[r²SCAN] diffusion of the pair of substitutional S and a vacancy on Si sites along the (131) twin boundary in C54 TiSi2, taking a as the shortest and c as the longest cell axis (remark: not checked against measurements): segregation energy from the same defect in bulk TiSi2 (negative if bound) = -1.51 eV